Q: What does r²SCAN give for V_O + 2 H near the amorphous SiO2/amorphous InGaZnO4 interface, model 2 (1.2 Å into the amorphous InGaZnO4 from interface 1) (remark: one site in one model; one charge is only metastable; the passivant doesn't stay bonded at the defect; the defect moves or rebonds away from this site; includes a wider rearrangement of the stack; an unsure charge correction; the same calculation in HSE06 missed its lab check)?
A: The E_t − E_v (+4/+3), a-InGaZnO4 is 4.01 eV.

Task: estimate the HSE result for O_i near the a-Al2O3/a-InGaZnO4 interface (3.9 Å into the amorphous InGaZnO4 from interface 1, bonded to 1 Ga + 2 O at charge +2, bonded to 1 Ga + 2 In at charge -2) (remark: one site in one model; a metastable level; the glass itself may hold the carrier; this method missed its lab check).
Answer: E_t − E_v (0/-1), a-InGaZnO4 1.78 eV, (0/-1) charge transition level below the CBM of amorphous InGaZnO4 0.84 eV, E_t − E_v (0/-1), a-Al2O3 1.35 eV, (0/-1) charge transition level below the CBM of amorphous Al2O3 4.08 eV, E_t − E_v (-1/-2), a-InGaZnO4 1.72 eV and (-1/-2) charge transition level below the CBM of amorphous InGaZnO4 0.90 eV